{"compound": "Y3Cu11", "space_group": "Immm", "method": "r2SCAN", "K0 [GPa]": 109}
{"compound": "Sc2SiO5 (scandium monosilicate)", "space_group": "C2/c, No. 15", "method": "r2SCAN", "K0 [GPa]": 164}
{"compound": "YInTe2", "space_group": "R-3m, No. 166", "method": "r2SCAN+rVV10", "K0 [GPa]": 33}
{"compound": "bismuth platinate pyrochlore", "method": "r2SCAN", "K0 [GPa]": 199}
{"compound": "CaIn3", "space_group": "Pm-3m, No. 221", "method": "r2SCAN+rVV10", "K0 [GPa]": 45}
{"compound": "Sm2MnTiO6", "space_group": "P21/c", "method": "r2SCAN+U+rVV10", "K0 [GPa]": 179}
{"compound": "BaCr2O4", "space_group": "Pmmn, No. 59", "method": "r2SCAN", "K0 [GPa]": 129}
{"compound": "Mn2Ge3O8", "space_group": "C2/m", "method": "r2SCAN", "K0 [GPa]": 165}
{"compound": "Ti4CuO2", "space_group": "P-3m1", "method": "r2SCAN", "K0 [GPa]": 179}
{"compound": "Zn3AlAsS3", "space_group": "R3m, No. 160", "method": "r2SCAN", "K0 [GPa]": 76}
{"compound": "YTaN2", "space_group": "Pnma, No. 62", "method": "PBEsol", "K0 [GPa]": 239}
{"compound": "Hf14ZrWO32", "space_group": "P1, No. 1", "method": "r2SCAN", "K0 [GPa]": 214}